intermetallic Ca3Hg2 (space group P4/mbm) / r²SCAN / density of states within about 0.2 eV of the Fermi energy: 0.754 states/eV per atom
C (space group Fd-3m), -3% uniaxial strain along [001] / LDA / calculated minimum vertical band gap: 5.070 eV [experiment: unstrained C (diamond, Fd-3m): smallest direct gap 7.3 eV]